DFT results

1. MgZn7Se8 (F-43m), Pt on Mg's site, an ordered alloy: DD-RSH-CAM nearest-neighbour Pt–Se distance, charge state +1 2.46 angstrom, Pt dopant offset from the lattice site at q = +1 0.02 angstrom, nearest-neighbour Pt–Se distance, charge state 0 2.48 angstrom, Pt dopant offset from the lattice site at q = 0 0.22 angstrom, nearest-neighbour Pt–Se distance, charge state -1 2.51 angstrom, Pt dopant offset from the lattice site at q = -1 0.13 angstrom